## Zn2SnO4 (P4122) with Mo on 6.25% of the Zn sites (1.5×10²¹ cm⁻³), periodic array of neutral dopants, site beside 6 O, at the undoped r2SCAN lattice, no spin-orbit coupling
HSE06 on r2SCAN geometries results
remark: not checked against measurements
calculated mean energy of the majority-spin Mo d level in the gap relative to the VBM: 2.02 eV
calculated minimum energy of the spin-majority Mo d level in the band gap, measured from the valence band maximum: 1.85 eV
calculated top of the majority-spin-channel Mo d defect band in the gap, referenced to the VBM: 2.14 eV
filling fraction of the majority-spin Mo d state in the bandgap: 100 %
Mo-projected weight of the spin-majority Mo d gap state: 78 %